Calculated properties

ordered In0.5Ga0.5S [R3m, no. 160], 2D slab, 2 ML by PBE0@PBE -> theoretical band gap 2.9 eV